{"formula": "AgSb", "sg": "P-6m2", "xc": "GGA-PBEsol", "remark": "without LO-TO splitting", "highest optical phonon frequency at Γ [1/cm]": 129}
{"formula": "tetragonal TiAgMoAl5", "sg": "P4/mmm", "xc": "GGA-PBEsol", "remark": "without LO-TO splitting", "highest optical phonon frequency at Γ [1/cm]": 330}
{"formula": "In2GaPSb2", "sg": "I-4m2", "xc": "GGA-PBEsol", "remark": "without LO-TO splitting", "highest optical phonon frequency at Γ [1/cm]": 285}
{"formula": "cubic AgCuIn", "sg": "F-43m", "xc": "revPBE", "remark": "without LO-TO splitting", "highest optical phonon frequency at Γ [1/cm]": 169}
{"formula": "AlH3", "sg": "R-3c", "case": "at 3 GPa", "xc": "GGA-PBEsol", "remark": "without LO-TO splitting", "highest optical phonon frequency at Γ [1/cm]": 1953}
{"formula": "hcp cadmium", "case": "at 3 GPa", "xc": "GGA-PBEsol", "remark": "without LO-TO splitting", "highest optical phonon frequency at Γ [1/cm]": 111}
{"formula": "trigonal Pb2SnS2Se", "sg": "P-3m1", "xc": "PET-OMAD-S (machine-learned potential)", "remark": "without LO-TO splitting", "highest optical phonon frequency at Γ [1/cm]": 201}
{"formula": "tetragonal HfZr2N3", "sg": "I4/mmm", "xc": "GGA-PBEsol", "remark": "without LO-TO splitting", "highest optical phonon frequency at Γ [1/cm]": 516}
{"formula": "trigonal Hf2TaC3", "sg": "P-3m1", "xc": "GGA-PBEsol", "remark": "without LO-TO splitting", "highest optical phonon frequency at Γ [1/cm]": 660}
{"formula": "rock-salt scandium monosulfide", "sg": "Fm-3m", "xc": "PET-MAD-S 1.6 (machine-learned potential)", "remark": "without LO-TO splitting", "highest optical phonon frequency at Γ [1/cm]": 324}
{"formula": "cubic ZnAgSb", "sg": "F-43m", "xc": "PET-OMAD-S (machine-learned potential)", "remark": "without LO-TO splitting", "highest optical phonon frequency at Γ [1/cm]": 145}
{"formula": "hexagonal osmium", "sg": "P63/mmc", "xc": "PET-OMAD-S (machine-learned potential)", "remark": "without LO-TO splitting", "highest optical phonon frequency at Γ [1/cm]": 225}